formula; symmetry; case; theory; surface formation energy [J m-2]
Mn5Co6Si; Immm; (001) surface; r²SCAN; 2.33